With OrbMol (a learned potential, on PBE0 structures), we obtain for the insertion of InH into H3Si-Cl an insertion barrier of 76.63 kJ/mol and a reaction energy of -64.05 kJ/mol.
With r2SCAN (VASP, relaxed), we obtain for P_Si at the a-Ti₀.₅₀Si₀.₅₀/Si contact (plane 5, site 1, 4 Si neighbours, sample 10) a segregation energy from the bulk of -0.138 eV, a shift of the electron barrier of -0.681 eV and a volume added by the dopant of -1.14 Å³.
With PET-MAD (a learned potential), we obtain for a (11-23) grain boundary in Ru with interstitial S at site 2 a segregation energy per defect of -1.81 eV, a boundary energy of 0.573 J/m² and an excess volume of 0.579 Å.
With HSE06 (our DFT code), we obtain for oxygen on a monolayer of Ni on Cu on Ni(111) at +2% strain a O adsorption energy at 1/4 ML of -2.22 eV and a change in work function at 1/4 ML of 1.24 eV.
With PET-MAD (a learned potential), we obtain for Na migration along O–Sb–O (Sb substituting for Si⁴⁺) in amorphous SiO₂ (model D, site 16, Si–O–Si angles 115° and 123°) a formation energy relative to the atom in crystalline Si of -5.11 eV and an energy change in the hop of 0.244 eV.
With PET-MAD (a learned potential), we obtain for the Mo Σ5(310) GB with two C interstitials (sites 1 and 3) in a 3× supercell a segregation energy per defect of -1.09 eV, a boundary energy of 0.906 J/m² and an excess volume of 0.412 Å.
Calculations on the Mo Σ11(332) GB with S substituted at its most open site with PET-MAD (a learned potential) yield a segregation energy per defect of -1.66 eV and an excess volume of 0.680 Å.
Calculations on Ga for Si in the film (site 8, with 7 Ti and 2 Si as neighbours) at a contact of amorphous Ti0.50Si0.50 on Si, sample 15 with a tunnelling model on r2SCAN (our DFT code, on VASP's structure, k points: 4) yield a log10 of the contact resistivity in Ω cm² of -8.98.